compound & case & method & remark & E$_{surf}$ (mean of both faces, relative to the crystal and free NH3 and H2O at 0 K) [J m-2] & energy with respect to the bulk monoclinic (P21/c) phase and isolated NH$_{3}$ and H$_{2}$O molecules at 0 K [meV per cation] & ΔE$_{bulk}$ of the parent phase relative to the m-phase (P21/c) [meV per cation] & energy of reaction of the bare film with NH$_{3}$ to release H$_{2}$O, per O replaced by NH (exothermic if negative) [eV] \\
\hline
a free-standing (001) film of 6 cation layers cut from tetragonal (P42/nmc) Hf0.5Zr0.5O2 & indexed on a 3.6 × 3.6 × 5.2 Å cell, Hf and Zr in alternate planes, with 1 × (O replaced by NH) on each face per 26 Å² cell & one-shot HSE06 on r2SCAN+rVV10 orbitals and geometries & not checked against measurements & 1.92 & 638.1 & 125.5 & 0.999 \\